wurtzite aluminium nitride in No. 186, Si–B defect pair (Si_Al–B_Al), charge 0, spin 1/2, about C1 symmetry, nucleus: Al with 4 N at 1.88 to 1.93 Å, 2.48 Å from the atom with the most spin by PBEsol on HSE06 geometries -> ²⁷Al nuclear quadrupole coupling constant (NQCC) -2.25 MHz, Voronoi spin population of the atom 0.064 electrons
gaseous SnH3Ph, name: trihydrido(phenyl)tin by G0W0@ωB97X-D3(BJ)//ωB97X-D3(BJ) (remark: not checked against measurements) -> ionisation energy of occupied level 8, counted from the highest, degenerate levels grouped 15.0 eV, ionisation energy of occupied level 9, counted from the highest, degenerate levels grouped 15.4 eV, ionisation energy of occupied level 10, counted from the highest, degenerate levels grouped 16.6 eV, ionisation energy of occupied level 11, counted from the highest, degenerate levels grouped 17.5 eV, ionisation energy of occupied level 12, counted from the highest, degenerate levels grouped 19.6 eV, ionisation energy of occupied level 13, counted from the highest, degenerate levels grouped 23.5 eV
hexagonal hafnium metal in No. 194, Re diffusion via vacancies, on Hf's site, paired with a vacancy of Hf by PBEsol on r2SCAN geometries (remark: the same calculation in r2SCAN missed its lab check on differences between solutes) -> Q with thermal equilibrium vacancies 3.11 eV, Q at fixed vacancy concentration 0.76 eV
AlSb (110) surface, otherwise clean, reaction PH3(g) + Cl* → PH2* + HCl(g) (exchange with a surface group; the molecule's H atom bonds to the surface group's Cl atom, and the rest of the molecule stays on the surface) at a surface Al atom, a neighbouring Sb bears H, 1.61 nm² cell by HSE06-D3(BJ)//r2SCAN+rVV10 (remark: not checked against measurements; no saddle was found) -> activation barrier relative to the adsorbed state 2.34 eV
amorphous In-Ga-Zn oxide (In:Ga:Zn = 1:1:2), O atom (bonded to 1 Ga and 2 Zn; 2.41 Å from the defect) at interstitial H (charge -1; as H on metal; nearest metals Ga at 1.7 Å, Zn at 1.8 Å, Zn at 2.3 Å, Ga at 2.4 Å and Ga at 3.5 Å) by HSE06 on r2SCAN geometries (remark: such values missed their lab check; a learned potential made the glass; usually not the lowest form at this charge) -> ¹⁷O quadrupole coupling C_Q (eQV_zz/h) 3.56 MHz
bare Ir(111), band of the skeletal bend at N bonded to two C and two Ir (mixed with the antisymmetric Ir-N stretch of N bonded to two C and two Ir; skeletal bend at Ir bonded to 9 Ir and N; the 2nd highest in wavenumber of 3 such; one mode per cell) at the reacting site before the step SiMe3* → SiMe2* + Me* (earlier: SiMe3(NMe2) dissociates at its bond to NMe2), 1.0 nm² cell by rev-vdW-DF2 (remark: not checked against measurements) -> infrared band strength per cell for out-of-plane polarisation 0.0 km/mol
bare TiC(100), ordered monolayer of the thiol C10H5F17S (R-SH → RS* + ½ H2, R = 1H,1H,2H,2H-perfluorodecyl), 2.68 molecules per nm², 1 per cell by optB88-vdW on rev-vdW-DF2 geometries (remark: not checked against measurements) -> ΔE_rxn per molecule (vs uncoated surface + gas, negative if favourable) -2.03 eV
tetragonal iridium(IV) oxide in No. 136, P interstitial defect (P_i), most stable site, P next to 3 O, host Ir displaced off the lattice sites, P taken from PH3 with release of H2 by PBEsol on rescaled r2SCAN geometries (remark: not checked against measurements) -> heat of solution without zero-point correction 2.33 eV, solution energy including r2SCAN zero-point energy 2.22 eV
amorphous Ga-Zn oxide (Ga:Zn = 1:2), Ga atom (bonded to 4 O; 3.97 Å from the defect) at an O vacancy (charge 0; the missing O was bonded to 1 Ga and 2 Zn; nearest metals Zn at 1.3 Å, Ga at 1.6 Å, Zn at 2.2 Å, Zn at 3.4 Å and Ga at 3.4 Å) by LAK on r2SCAN geometries (remark: such values missed their lab check; a learned potential made the glass) -> C_Q (e²qQ/h) of ⁷¹Ga 11.4 MHz
cubic boron monoarsenide in No. 216, H–C defect pair (H_i–C_As), charge -1, C3v symmetry, local vibrational mode: the 2nd highest of 7 found about its light atoms, a bend or wag of H across its bond to B, 2-fold degenerate by PBEsol at r2SCAN's lattice (remark: further local modes may be missing) -> harmonic frequency calculated in the 64-atom host supercell with one k-point 894 cm-1
NF3 adsorbate on the clean (111) surface of aluminum, coverage 0.91 per nm², intact by vdW-DF2 (remark: the same calculation in r2SCAN+rVV10 missed its lab check; at best metastable, as a reacted form is lower in r2SCAN+rVV10) -> electronic adsorption energy ΔE_ads, exothermic negative -0.18 eV
InAlP2 in the P-4m2 structure with 12.5% Mg occupancy of the In sublattice (1.4×10²¹ cm⁻³), ordered alloy, periodic array of neutral dopants, at the undoped r2SCAN lattice, no spin-orbit coupling by TASK on r2SCAN geometries (remark: the same calculation in HSE06 missed its lab check) -> m*_h,opt 0.747 m₀, ω_p (unscreened) 1.59 eV